Simulation summary

- Br3 Cl1 Na4 (Pm-3m, cubic), Br-site Te (TeBr), 8.33% Te: r2SCAN+rVV10 total spin magnetic moment of the cell 1 μB, largest atomic spin magnetic moment 0.439 μB
- InGaAs2, (100) film, about 12 Å thick ({11-20} on the underlying hexagonal axes): PBE+D4 CBM depth below vacuum 4.05 eV
- Cl1 Cs6 I1 O2 (P-6m2, hexagonal), (11-20) face, 16.2 Å film: SCAN CBM depth below vacuum 0.68 eV
- TiTa2Co9 (P4/mmm): DFT-PBEsol DOS near EF (about ±0.4 eV) 1.148 states/eV per atom